Computed values

Crystal	Space group	Case	Theory	Remark	Computed electronic band gap [eV]
CaLaZn	I4mm	-0.8% uniaxial strain along [100]	TM	-	0.00
MoCr₂Se₄Te₂	P3m1, #156	-	r2SCAN	not the ground state; doubtful	0.00
Zn₂Cd₂MgO₅	I4̄m2, #119	(001)-plane biaxial strain: -0.8%	vdW-DF2	-	0.68
In₂Sc₂BN₅	R3m, #160	-	DD-r²SCANH	-	1.93
Pb2FeTaO6	P4/mmm	-3.6% biaxial strain in the (110) plane, other dimensions held	PBEsol+DMFT	not the ground state	0.00
Cd₄Hg₂S₃Se₃	P3m1, #156	(0001)-plane biaxial strain: +1.6%	GW (G₀W₀@r²SCAN)	-	0.74
C3H9ClSi	P21/m	-	MGGAC	-	7.08
PtSnTi₂Te₈	P2/m, #10	-	HSE06+D3(BJ)	-	0.00
AgHg2GaSe2S2	P1	-	r²SCAN+rVV10	-	0.27
USb₂O₆	P3̄m1, #164	-	HSE06	-	2.40
Ru₅Nb₃Ti₂	P4/mmm, #123	-	LDA	-	0.00
Sr2CoAsO6	I4/m	-	LDA	not the ground state	0.00
YGeTaO₆	P312, #149	(0001)-plane biaxial strain: -1%	r2SCAN	-	4.12
C₅H₅NTe₃	P1̄, #2	under 1.5 GPa	HSE06+D3(BJ)	-	0.65
MnPd2Co	I4/mmm	-	HSE06	-	0.00
AlB₅N₆	P3m1, #156	-	PBEsol	-	2.96